{"compound": "solid Sr2(iPr-guan)4", "system": "molecular solid crystallizing in P-1, primitive cell containing 2 formula units", "method": "rev-vdW-DF2", "mean Sr-N bond length [Å]": 2.650, "mean Sr-C bond length [Å]": 3.168, "mean bridged Sr-Sr distance [Å]": 3.573, "shortest intermolecular H-H contact [Å]": 2.12, "shortest intermolecular C-C contact [Å]": 3.27, "shortest intermolecular C-H contact [Å]": 2.73}